Calculated properties

- intermetallic Co3PtNi2 (11-20) (space group P3m1), 7.7 Å thick: HSEsol (remark: doubtful: the run may have ended in a false, metastable or unconverged electronic or spin state) density of states within about 0.2 eV of the Fermi level 0.223 states/eV per atom, spin polarisation near the Fermi level 12.25 %
- Ba2NiF6 (space group P-3m1): PBEsol volume 14.0 Å³ per atom
- intermetallic Fe3Al (space group P4/mmm): MGGAC density of states within about 0.4 eV of the Fermi level 0.523 states/eV per atom, spin polarisation near the Fermi level -37.27 %, largest spin moment on one atom 2.776 μB [measured: Fe3Al (DO3, Fm-3m): ordered moment = 2.16 μB (for Fe, 298 K, Fe_II site (8 Fe neighbours), spin moment, neutron diffraction)]
- intermetallic MgZrPdCu (110) (space group F-43m), 11.3 Å thick: PBEsol work function 3.81 eV
- SnGe2Si7 (space group P1): r2SCAN lattice constant a 3.950 Å, lattice constant b 5.597 Å, lattice constant c 10.46 Å
- lanthanum titanium nickel germanide LaTiNi2Ge2 (space group P-3m1), (11-20) surface, 4.1 Å thick: TASK density of states within about 0.2 eV of the Fermi level 0.723 states/eV per atom
- HfZrIBr3Cl2 (space group P1): r²SCAN+D3(BJ) volume 31.2 Å³ per atom
- Ti4Rh8Ni3Pd (space group I4/mmm): PBEsol energy of formation -0.60 eV per atom